With HSE06, we obtain for Sc3GeN2 in P63/mmc a V/N of 13.9 A^3/atom.
Calculations on Ni₂SnO₄ in Fd-3m with r²SCAN+U yield a V/N of 11.2 A^3/atom.
With r2SCAN, we obtain for the (112) surface plane of SrPdGa₂ in Cmcm a surface formation energy of 0.86 J m-2.
With r2SCAN, we obtain for Ag16Cu8MoP7Se32 in P1 a bulk modulus B of 41 GPa.